DFT results

Fe2PtNi(100) surface (No. 139), t_film = 7.3 Å
functional: PBEsol+DMFT
maximum PM-phase persistent d-shell moment: 2.856 Bohr magnetons
maximum short-time (τ = 0) d-shell moment: 2.975 Bohr magnetons

TiPt4S3Se7 (No. 156), neutral Se-on-Pt antisite (site 1 of 4), supercell size: 45 atoms
functional: N12
remark: doubtful: the average over energy may be far from the value at the Fermi level itself, and can even change the other way
average DOS within approximately ±0.4 eV of the Fermi level: 0.251 states/eV per atom

BaTiPt (No. 129)
functional: DFT (LDA)
average DOS within approximately ±0.4 eV of the Fermi level: 1.111 states/eV per atom

Zr4GaGeC2 (No. 187), neutral Zr self-interstitial, 32-site supercell, all Δμ = 0 relative to the elemental phases
functional: DFT (r2SCAN)
remark: doubtful
E_form: 1.01 eV

In2GeSTe2 (No. 156), neutral Te vacancy (next to 6 In), supercell size: 24 atoms
functional: TASK
average DOS within approximately ±0.4 eV of the Fermi level: 0.240 states/eV per atom

AgAuTe(001) surface (No. 12), t_film = 5.6 Å
functional: DFT (r2SCAN)
calculated band-gap energy: 0.79 eV

tin carbide (No. 166), Li substituting for Sn, substitution level 1/14
functional: PET-OMAD-S (machine-learned potential)
substitutional energy: 0.05 eV

Ti3WRu2 (No. 123)
functional: PET-OMAD-S (machine-learned potential)
volume: 14.6 Å³ per atom

NiAu3 (No. 123), neutral C at an interstitial site, supercell size: 32 atoms
functional: mBEEF
remark: doubtful: the average over energy may be far from the value at the Fermi level itself, and can even change the other way
average DOS within approximately ±0.4 eV of the Fermi level: 0.556 states/eV per atom

SbSeO (No. 5), 2D form, 3 monolayers
functional: r2SCAN+D3(BJ)
effective mass of electrons: 0.68 m_0

Nb3S4 (No. 176), F substituting for S (6-fold site), substitution level 1/16
functional: DFT-PBEsol
average DOS within approximately ±0.4 eV of the Fermi level: 0.421 states/eV per atom

Ir3Si (No. 140), Bi substituting for Ir (12-fold site), substitution level 1/24
functional: vdW-DF-cx
average DOS within approximately ±0.4 eV of the Fermi level: 0.528 states/eV per atom

AuHgS (No. 12)
functional: SCAN+rVV10
remark: doubtful: it includes the strain energy of another functional's geometry
formation enthalpy: -0.19 eV per atom

Nb2MoCrN4 (C2/m)
functional: BEEF-vdW
average DOS within approximately ±0.4 eV of the Fermi level: 0.274 states/eV per atom
highest spin magnetic moment among all atomic sites: 2.348 Bohr magnetons

Ti6In2O (Fm-3m), (111) surface, 19.1 Å film
functional: r2SCAN+rVV10
workfunction: 4.48 eV

Ni2Pt2Ag5 (Immm)
functional: DFT (r2SCAN)
volume: 15.5 Å³ per atom